r2SCAN predicts that tetragonal La2Ni4RhGe3 (space group P-4m2) has a 5d-projected local density of states at the Fermi level per eV per lanthanum atom of 0.57, a 4f-projected local density of states at the Fermi level per eV per lanthanum atom of 0.090, a 3d-projected local density of states at the Fermi level per eV per nickel atom of 0.87, a 4d-projected local density of states at the Fermi level per eV per rhodium atom of 1.39, a 4s-projected local density of states at the Fermi level per eV per germanium atom of 0.049 and a 4p-projected local density of states at the Fermi level per eV per germanium atom of 0.49. r2SCAN gives monoclinic Li2MgPuS4 (space group P2/m) a magnitude of the Pu spin magnetic moment with spin-orbit coupling of 3.77 μB. r2SCAN predicts that rhombohedral Ba3Ru2IrO9 (space group R-3m) has an occupation n_2p per O atom of 5.0 and an occupied O 2p band center relative to the Fermi level of -4.08 eV. r2SCAN gives orthorhombic HgBeS2 (space group Pna21) a shear modulus of 34.4 GPa, an E of 89.6 GPa, a ν of 0.30, a D_calc of 5.90 g/cm³, a bulk modulus −V(∂P/∂V) of 75.7 GPa and an elastic anisotropy index Aᵁ of 0.21.